First-principles data

| formula | case | method | remark | result |
|---|---|---|---|---|
| antipolar o-Hf₀.₅Zr₀.₅O₂ (011) film (Pbca, freestanding, 3 cation layers thick) | orientation given in the axes of a 10.0 × 5.2 × 5.1 Å cell, Hf planes alternating with Zr planes, both faces clean | HSE06 on r2SCAN+rVV10 geometries | not checked against measurements; the film left that phase as it relaxed, and what it became depends on the search | slab energy in excess of the bulk crystal divided by the total area of both surfaces 1.204 J/m²; vacuum-level difference ΔE_vac between the two sides (absolute value) 0.02 eV |
| a free-standing (0001) film of 6 cation layers cut from wurtzite (P63mc) ZnO | 2×2 cell, with 1 × (Cl⁻ added on the positive face and H⁺ added on the negative face) per 36 Å² cell | r2SCAN on r2SCAN+rVV10 geometries | not checked against measurements; unsure, as the film's gap is nearly or fully closed in r2SCAN+rVV10; includes the effect of the field from its faces' net charge | slab energy in excess of the bulk crystal and free HCl at 0 K, divided by the total area of both surfaces 0.830 J/m²; E_rel (refs. bulk P63mc WZ and free HCl, 0 K) 156.1 meV per cation |
| free-standing (111) slab of polar orthorhombic (Pca21) HfO₂ with 10 cation layers | polar along c, both faces bare | one-shot HSE06 on r2SCAN+rVV10 orbitals and geometries | not checked against measurements; includes the effect of the field from its faces' net charge | slab energy in excess of the bulk crystal divided by the total area of both surfaces 1.516 J/m²; ΔE vs. bulk monoclinic (P21/c) 284.4 meV per cation |
| free-standing (001) slab of polar orthorhombic (Pca21) ZrO₂ with 2 cation layers | polar direction [001], 1×2 periodicity, 1 O²⁻ relocated per 53 Å² cell (negative face → positive face, by as-cleaved polarity) | r2SCAN on r2SCAN+rVV10 geometries | not checked against measurements; the film left that phase as it relaxed, and what it became depends on the search | slab energy in excess of the bulk crystal divided by the total area of both surfaces 1.166 J/m²; ΔE vs. bulk monoclinic (P21/c) 1021.2 meV per cation; vacuum level difference between the polar faces (positive minus negative) 0.00 eV |
| (001)-cut slab of alpha-PbO₂-type SnO₂ (Pbcn) with 2 cationic layers and vacuum on both sides | Miller indices referred to a 4.7 × 5.7 × 5.2 Å cell, clean surface | HSE06 on r2SCAN+rVV10 geometries | not checked against measurements; the film left that phase as it relaxed, and what it became depends on the search | slab energy in excess of the bulk crystal divided by the total area of both surfaces 1.433 J/m²; E − E_bulk(rutile, P42/mnm) 1270.2 meV per cation; vacuum-level difference ΔE_vac between the two sides (absolute value) 0.00 eV |